dissociative electron attachment to gas-phase SiH2(NH2) forming NH2⁻ and SiH2 by r2SCAN-D4//ωB97X-D3(BJ) (remark: not checked against measurements) → thermochemical reaction threshold ΔE(0 K) 3.11 eV
gas-phase dissociative electron attachment e⁻ + SiHMe2Cl → SiHMe2⁻ + Cl by PBE0-D3(BJ)//ωB97X-D3(BJ) (remark: not checked against measurements) → thermochemical reaction threshold ΔE(0 K) 4.03 eV
gas-phase dissociative ionization e⁻ + SiCl3(NHMe) → SiCl3⁺ + NHMe + 2 e⁻ by B2GP-PLYP-D3(BJ)//ωB97X-D3(BJ) (remark: not checked against measurements) → thermochemical reaction threshold ΔE(0 K) 12.25 eV
the gas-phase dissociative ionization e⁻ + SiH3(iPr-amd) → SiH2(iPr-amd)⁺ + H + 2 e⁻, iPr-amd: N,N'-diisopropylacetamidinato by B2GP-PLYP-D3(BJ)//ωB97X-D3(BJ) (remark: not checked against measurements) → thermochemical reaction threshold ΔE(0 K) 7.82 eV
gas-phase ion-pair formation e⁻ + W(CO)5(CNMe) → W(CO)4(CNMe)⁻ + CO⁺ + e⁻, CNMe: methyl isocyanide by r2SCAN-D4//ωB97X-D3(BJ) (remark: not checked against measurements) → thermochemical reaction threshold ΔE(0 K) 13.96 eV
dissociative electron attachment to gas-phase PdOF yielding F⁻ and PdO by r2SCAN-D4//ωB97X-D3(BJ) (remark: not checked against measurements) → thermochemical reaction threshold ΔE(0 K) 0.95 eV
dissociative electron ionisation of an isolated AlH(CF3) molecule into AlH⁺, neutral CF3 and 2 outgoing electrons by B2GP-PLYP-D3(BJ)//ωB97X-D3(BJ) (remark: not checked against measurements) → thermochemical reaction threshold ΔE(0 K) 9.98 eV
the gas-phase dissociative electron attachment e⁻ + CoF(CO)2 → Co(CO)2⁻ + F by ωB97M-V//ωB97X-D3(BJ) (remark: not checked against measurements; a ground state's spin is unsure; spin-contaminated) → thermochemical reaction threshold ΔE(0 K) 4.00 eV
the gas-phase dissociative ionization e⁻ + GeMe3I → GeMe2I + CH3⁺ + 2 e⁻ by ωB97M-V//ωB97X-D3(BJ) (remark: not checked against measurements) → thermochemical reaction threshold ΔE(0 K) 13.07 eV
gas-phase ion-pair dissociation e⁻ + SbO(OH)2 → Sb(OH)2⁺ + O⁻ + e⁻ by PBE0-D3(BJ)//ωB97X-D3(BJ) (remark: not checked against measurements) → thermochemical reaction threshold ΔE(0 K) 9.29 eV
dissociative electron attachment to gas-phase CBr2I yielding Br⁻ and CBrI by ωB97M-V//ωB97X-D3(BJ) (remark: not checked against measurements) → thermochemical reaction threshold ΔE(0 K) -0.87 eV
the gas-phase dissociative electron attachment e⁻ + GaHEt2 → GaHEt + C2H5⁻ by r2SCAN-D4//ωB97X-D3(BJ) (remark: not checked against measurements) → thermochemical reaction threshold ΔE(0 K) 3.16 eV
the gas-phase dissociative ionization e⁻ + Si(nBu)Cl3 → Si(nBu)Cl2⁺ + Cl + 2 e⁻ by r2SCAN-D4//ωB97X-D3(BJ) (remark: not checked against measurements) → thermochemical reaction threshold ΔE(0 K) 11.48 eV
gas-phase dissociative ionization e⁻ + InH(NEtMe) → InH⁺ + NEtMe + 2 e⁻ by CCSD(T)//ωB97X-D3(BJ) (remark: not checked against measurements) → thermochemical reaction threshold ΔE(0 K) 9.14 eV
the gas-phase dissociative ionization e⁻ + GaMe(OiPr) → Ga(OiPr) + CH3⁺ + 2 e⁻ by CCSD(T)//ωB97X-D3(BJ) (remark: not checked against measurements) → thermochemical reaction threshold ΔE(0 K) 10.66 eV
appearance of H⁺ from gaseous AsH2(NCO) under electron impact (co-products: AsH(NCO) + 2 e⁻) by r2SCAN-D4//ωB97X-D3(BJ) (remark: not checked against measurements) → thermochemical reaction threshold ΔE(0 K) 16.44 eV
the gas-phase dissociative ionization e⁻ + AsH2(NEtMe) → AsH(NEtMe)⁺ + H + 2 e⁻ by r2SCAN-D4//ωB97X-D3(BJ) (remark: not checked against measurements) → thermochemical reaction threshold ΔE(0 K) 9.41 eV
appearance of Cl⁺ from gaseous WSCl3 under electron impact (co-products: WSCl2 + 2 e⁻) by CCSD(T)//ωB97X-D3(BJ) (remark: not checked against measurements; some of this molecule's thresholds have a large triples correction; a ground state's spin is unsure) → thermochemical reaction threshold ΔE(0 K) 16.66 eV
appearance of F⁺ from gaseous HfF4(C2H4) under electron impact (co-products: HfF3(C2H4) + 2 e⁻) by B2GP-PLYP-D3(BJ)//ωB97X-D3(BJ) (remark: not checked against measurements) → thermochemical reaction threshold ΔE(0 K) 23.50 eV
appearance of Cl⁺ from gaseous OsOCl under electron impact (co-products: OsO + 2 e⁻) by CCSD(T)//ωB97X-D3(BJ) (remark: not checked against measurements; some of this molecule's thresholds have a large triples correction; a ground state's spin is unsure; lacks the spin-orbit correction) → thermochemical reaction threshold ΔE(0 K) 17.27 eV
the gas-phase dissociative ionization e⁻ + MgCl(NMe2) → Mg(NMe2) + Cl⁺ + 2 e⁻ by PBE0-D3(BJ)//ωB97X-D3(BJ) (remark: not checked against measurements) → thermochemical reaction threshold ΔE(0 K) 17.66 eV
gas-phase dissociative ionization e⁻ + AlMe2(NCO) → AlMe(NCO) + CH3⁺ + 2 e⁻ by ωB97M-V//ωB97X-D3(BJ) (remark: not checked against measurements) → thermochemical reaction threshold ΔE(0 K) 13.42 eV
gas-phase ion-pair dissociation e⁻ + MoFCl → MoCl⁺ + F⁻ + e⁻ by CCSD(T)//ωB97X-D3(BJ) (remark: not checked against measurements) → thermochemical reaction threshold ΔE(0 K) 9.90 eV
gas-phase ion-pair formation e⁻ + AlH(NHtBu) → AlH⁻ + NHtBu⁺ (rearranged) + e⁻ by B2GP-PLYP-D3(BJ)//ωB97X-D3(BJ) (remark: not checked against measurements) → thermochemical reaction threshold ΔE(0 K) 7.67 eV
gas-phase ion-pair formation e⁻ + ZrCl(OMe)2 → ZrCl(OMe)⁺ + OCH3⁻ + e⁻ by B2GP-PLYP-D3(BJ)//ωB97X-D3(BJ) (remark: not checked against measurements) → thermochemical reaction threshold ΔE(0 K) 10.22 eV
dissociative electron ionisation of an isolated Mo(CF3)F5 molecule into MoF5⁺, neutral CF3 and 2 outgoing electrons by r2SCAN-D4//ωB97X-D3(BJ) (remark: not checked against measurements) → thermochemical reaction threshold ΔE(0 K) 10.85 eV
CBr2I⁻ + I dissociation channel of electron attachment to an isolated CBr2I2 molecule by PBE0-D3(BJ)//ωB97X-D3(BJ) (remark: not checked against measurements) → thermochemical reaction threshold ΔE(0 K) -0.68 eV
gas-phase dissociative electron attachment e⁻ + Rh(thd)(CO) → Rh(thd)⁻ + CO, thd: 2,2,6,6-tetramethyl-3,5-heptanedionato by B2GP-PLYP-D3(BJ)//ωB97X-D3(BJ) (remark: not checked against measurements; a ground state's spin is unsure) → thermochemical reaction threshold ΔE(0 K) 1.97 eV
the gas-phase ion-pair formation e⁻ + SiHClBrI → SiHBrI⁺ + Cl⁻ + e⁻ by r2SCAN-D4//ωB97X-D3(BJ) (remark: not checked against measurements) → thermochemical reaction threshold ΔE(0 K) 8.45 eV
gas-phase dissociative ionization e⁻ + Ir(dmae)2 → Ir(dmae)⁺ + dmae + 2 e⁻, dmae: 2-dimethylaminoethoxo by ωB97M-V//ωB97X-D3(BJ) (remark: not checked against measurements) → thermochemical reaction threshold ΔE(0 K) 11.89 eV
the gas-phase dissociative electron attachment e⁻ + VCl3(NCO) → VCl3 + NCO⁻ by ωB97M-V//ωB97X-D3(BJ) (remark: not checked against measurements) → thermochemical reaction threshold ΔE(0 K) -0.50 eV
gas-phase ion-pair dissociation e⁻ + WOS2 → WOS⁺ + S⁻ + e⁻ by ωB97M-V//ωB97X-D3(BJ) (remark: not checked against measurements) → thermochemical reaction threshold ΔE(0 K) 10.78 eV